{"formula": "PbCuYbSe3", "sg": "Cmcm", "xc": "DFT (PBEsol)", "D(E) averaged from about 0.4 eV below to about 0.4 eV above EF [states/eV per atom]": 2.247}
{"formula": "Pd2Ta3", "sg": "I4/mmm", "xc": "r2SCAN-L", "D(E) averaged from about 0.4 eV below to about 0.4 eV above EF [states/eV per atom]": 0.730}
{"formula": "Zn2Ti3O", "sg": "P4132", "xc": "DFT (PBEsol)", "D(E) averaged from about 0.4 eV below to about 0.4 eV above EF [states/eV per atom]": 0.816, "VRH shear modulus G [GPa]": 98.74, "E_Hill [GPa]": 245.6, "elastic stiffness constant C11 [GPa]": 289.1, "elastic stiffness constant C12 [GPa]": 95.01, "elastic stiffness constant C44 [GPa]": 99.89}
{"formula": "GaY3N", "sg": "Pm-3m", "case": "neutral gallium vacancy (V_Ga), 40 atoms per supercell", "xc": "rMGGAC", "D(E) averaged from about 0.4 eV below to about 0.4 eV above EF [states/eV per atom]": 0.557}
{"formula": "Pd5YMg2", "sg": "I4/mmm", "case": "lead on the magnesium site (Pb_Mg), on 1 of 8 sublattice sites", "xc": "r2SCAN meta-GGA", "D(E) averaged from about 0.4 eV below to about 0.4 eV above EF [states/eV per atom]": 0.317}
{"formula": "AlSc2Y", "sg": "P4mm", "xc": "HSE03", "D(E) averaged from about 0.4 eV below to about 0.4 eV above EF [states/eV per atom]": 0.998}
{"formula": "WNaCs2F6", "sg": "Fm-3m", "case": "barium on the cesium site (Ba_Cs), on 1 of 6 sublattice sites", "xc": "SOGGA", "remark": "doubtful: the average over energy may be far from the value at the Fermi level itself, and can even change the other way", "D(E) averaged from about 0.4 eV below to about 0.4 eV above EF [states/eV per atom]": 0.818}
{"formula": "Cu2MoTi5", "sg": "I4/mmm", "xc": "BEEF-vdW", "D(E) averaged from about 0.4 eV below to about 0.4 eV above EF [states/eV per atom]": 1.351}
{"formula": "TiO", "sg": "P-62m", "xc": "r2SCAN meta-GGA", "remark": "doubtful: the average over energy may be far from the value at the Fermi level itself, and can even change the other way", "D(E) averaged from about 0.4 eV below to about 0.4 eV above EF [states/eV per atom]": 0.178}
{"formula": "GaNiFe6N2", "sg": "Fm-3m", "case": "neutral nickel-on-gallium antisite defect (Ni_Ga), 40 atoms per supercell", "xc": "DFT (PBEsol)", "D(E) averaged from about 0.4 eV below to about 0.4 eV above EF [states/eV per atom]": 1.093, "spin polarisation near the Fermi level [%]": -23.51, "net spin magnetisation per cell [Bohr magnetons]": 40.98, "maximum local spin moment [Bohr magnetons]": 1.710}
{"formula": "Ga3ZnAu4Ba2", "sg": "C222", "case": "lead on the gallium site (Pb_Ga) (4-fold site), on 1 of 9 sublattice sites", "xc": "vdW-DF-cx", "D(E) averaged from about 0.4 eV below to about 0.4 eV above EF [states/eV per atom]": 0.496}
{"formula": "Sc2Zn3In3", "sg": "Pmmm", "case": "Nb substituting for Sc, 1 in 8", "xc": "vdW-DF3-opt1", "D(E) averaged from about 0.4 eV below to about 0.4 eV above EF [states/eV per atom]": 0.435}
{"formula": "Mn4NbZr", "sg": "P-3m1", "xc": "HSE06 hybrid DFT", "D(E) averaged from about 0.4 eV below to about 0.4 eV above EF [states/eV per atom]": 0.519, "spin polarisation near the Fermi level [%]": -9.30, "maximum local spin moment [Bohr magnetons]": 3.780}
{"formula": "Rh3IrMg4", "sg": "R-3m", "case": "neutral iridium vacancy (V_Ir), 32 atoms per supercell", "xc": "DFT (PBEsol)", "D(E) averaged from about 0.4 eV below to about 0.4 eV above EF [states/eV per atom]": 0.811}
{"formula": "Mo2NbHf3N6", "sg": "R3", "case": "tungsten on the niobium site (W_Nb), on 1 of 4 sublattice sites", "xc": "DFT (PBEsol)", "D(E) averaged from about 0.4 eV below to about 0.4 eV above EF [states/eV per atom]": 0.256}
{"formula": "Mg5In6Ga", "sg": "Immm", "case": "Cd substituting for Mg (site 3 of 3), 10% Cd", "xc": "r2SCAN meta-GGA", "D(E) averaged from about 0.4 eV below to about 0.4 eV above EF [states/eV per atom]": 0.360}
{"formula": "SnFe3Ta2", "sg": "P63/mmc", "case": "neutral tantalum-on-tin antisite defect (Ta_Sn), 36 atoms per supercell", "xc": "r2SCAN meta-GGA", "D(E) averaged from about 0.4 eV below to about 0.4 eV above EF [states/eV per atom]": 0.808, "spin polarisation near the Fermi level [%]": 34.43, "net spin magnetisation per cell [Bohr magnetons]": 38.48, "maximum local spin moment [Bohr magnetons]": 2.425}
{"formula": "VHf3C4", "sg": "Pm-3m", "case": "yttrium on the hafnium site (Y_Hf), on 1 of 12 sublattice sites", "xc": "r2SCAN meta-GGA", "D(E) averaged from about 0.4 eV below to about 0.4 eV above EF [states/eV per atom]": 0.313}
{"formula": "CrFe5Ni6", "sg": "C2/m", "xc": "r2SCAN meta-GGA", "D(E) averaged from about 0.4 eV below to about 0.4 eV above EF [states/eV per atom]": 0.791, "spin polarisation near the Fermi level [%]": -28.29, "maximum local spin moment [Bohr magnetons]": 3.014}
{"formula": "Ni4Co5Ru", "sg": "Pm", "case": "manganese on the cobalt site (Mn_Co) (site 3 of 5), 20% Mn doping", "xc": "r2SCAN meta-GGA", "D(E) averaged from about 0.4 eV below to about 0.4 eV above EF [states/eV per atom]": 0.857, "spin polarisation near the Fermi level [%]": -42.53, "net spin magnetisation per cell [Bohr magnetons]": 14.33, "maximum local spin moment [Bohr magnetons]": 3.472}
{"formula": "In2Pt3Sb", "sg": "Cmcm", "xc": "HISS", "D(E) averaged from about 0.4 eV below to about 0.4 eV above EF [states/eV per atom]": 0.295}
{"formula": "Ca6As3O2", "sg": "Fmmm", "case": "phosphorus on the arsenic site (P_As) (8-fold site), on 1 of 9 sublattice sites", "xc": "HISS", "D(E) averaged from about 0.4 eV below to about 0.4 eV above EF [states/eV per atom]": 0.437}
{"formula": "CoAl2", "sg": "P4/mmm", "xc": "WC", "D(E) averaged from about 0.4 eV below to about 0.4 eV above EF [states/eV per atom]": 0.451}
{"formula": "Sr2PtPd3Al4", "sg": "P-4m2", "xc": "DFT (PBEsol)", "D(E) averaged from about 0.4 eV below to about 0.4 eV above EF [states/eV per atom]": 0.499}
{"formula": "In3Zn3Zr2", "sg": "Pmmm", "xc": "r2SCAN+SOC", "D(E) averaged from about 0.4 eV below to about 0.4 eV above EF [states/eV per atom]": 0.271}
{"formula": "V6AlSn", "sg": "Pm-3", "case": "neutral Al vacancy, 32-atom cell", "xc": "r2SCAN+SOC", "D(E) averaged from about 0.4 eV below to about 0.4 eV above EF [states/eV per atom]": 1.202}
{"formula": "Ca3Cu4Si2", "sg": "C2/m", "case": "neutral Si-on-Cu antisite (next to 2 Cu and 1 Si), 27-atom cell", "xc": "HSE06 hybrid DFT", "D(E) averaged from about 0.4 eV below to about 0.4 eV above EF [states/eV per atom]": 0.315}
{"formula": "Pd2Ca6Ge", "sg": "P31m", "xc": "mBEEF", "D(E) averaged from about 0.4 eV below to about 0.4 eV above EF [states/eV per atom]": 0.552}
{"formula": "Ge2C", "sg": "I41/amd", "xc": "r2SCAN-L", "D(E) averaged from about 0.4 eV below to about 0.4 eV above EF [states/eV per atom]": 0.128}
{"formula": "Ga5IrU", "sg": "P4/mmm", "xc": "r2SCAN meta-GGA", "D(E) averaged from about 0.4 eV below to about 0.4 eV above EF [states/eV per atom]": 0.653}
{"formula": "BiSnAu", "sg": "R3", "xc": "HSE06 hybrid DFT", "D(E) averaged from about 0.4 eV below to about 0.4 eV above EF [states/eV per atom]": 0.391}
{"formula": "Al5RuMo2", "sg": "P4/mmm", "case": "silver on the ruthenium site (Ag_Ru), on 1 of 4 sublattice sites", "xc": "optB88-vdW", "D(E) averaged from about 0.4 eV below to about 0.4 eV above EF [states/eV per atom]": 0.630}